crystal & symmetry & system & method & remark & result \\
\hline
CdSn$_{4}$Se$_{5}$ (cadmium tin selenide) & I4/m & +1.5% biaxial strain in the (001) plane, other dimensions held & rMS-RPBEl & doubtful: the cells may differ in a second way, such as a distortion that only some of them made, so their differences needn't come from the stated change & energy relative to the unstrained cell 5.003 meV/atom; mean in-plane stress, positive in tension 1.823 GPa \\
Na4CsH5 & R-3m & - & DD-r²SCANH & - & computed band gap 4.32 eV \\
Co$_{3}$Si$_{2}$ (cobalt silicide) & R$\bar{3}$m & - & v2-sregTM & - & density of states within about 0.2 eV of the Fermi level 0.711 states/eV per atom; spin polarisation near the Fermi level -38.42 %; largest spin moment on one atom 0.432 μB \\
HfNi3 & Pmmn & - & r²SCAN-L & - & density of states within about 0.2 eV of the Fermi level 0.469 states/eV per atom \\
intermetallic Mg$_{2}$GdAg & I4/mmm & at 4.5 GPa & MACE-MPA-0 (machine-learned potential) & - & volume 21.0 Å³/atom \\
intermetallic Mn$_{3}$FeCo$_{2}$Ni$_{6}$ & Pmm2 & +2% biaxial strain in the (001) plane, other dimensions held & PET-OMat-S (machine-learned potential) & - & energy relative to the unstrained cell 10.35 meV/atom; mean in-plane stress, positive in tension 7.058 GPa \\
Lu$_{2}$TiNbO$_{7}$ (lutetium titanium niobium oxide) & Cmcm & - & MACE-MPA-0 (machine-learned potential) & without LO-TO splitting & highest zone-center phonon 913 cm-1 \\
intermetallic CoAu$_{2}$In & Pmmm & - & SevenNet-0 (machine-learned potential) & - & elastic Debye temperature 105.4 K \\
intermetallic TaCo & R$\bar{3}$m & - & r²SCAN & - & volume 14.9 Å³/atom \\
Ba2CoCuN2 & Pmmm & - & PET-OMat-S (machine-learned potential) & - & formation energy -0.32 eV/atom \\
intermetallic TmMg$_{3}$ & Pm$\bar{3}$m & on the lattice of TmIn3 & HISS & - & density of states within about 0.2 eV of the Fermi level 0.525 states/eV per atom; spin polarisation near the Fermi level 3.09 %; largest spin moment on one atom 1.037 μB \\
SrTiV$_{2}$O$_{8}$ (strontium titanium vanadium oxide) & P$\bar{3}$m1 & +1.2% biaxial strain in the (11-20) plane & HSE06 & - & strain normal to the (11-20) plane -0.877 % \\
Ga$_{6}$NPAs$_{4}$ & Pm & - & MACE-MPA-0 (machine-learned potential) & - & lowest optical phonon at the zone centre (negative if imaginary) 53.34 cm⁻¹ \\
BaBiCuTe$_{2}$Se & Cmc2$_{1}$ & - & HSE06 & - & computed band gap 1.38 eV \\
LiSc$_{2}$BiO$_{6}$ (lithium scandium bismuth oxide) & R3 & R3 order with 25% unlike pairs & PBEsol & - & computed band gap 2.10 eV \\
YSn2 & Cmcm & - & rVV10 & - & density of states within about 0.2 eV of the Fermi level 0.454 states/eV per atom \\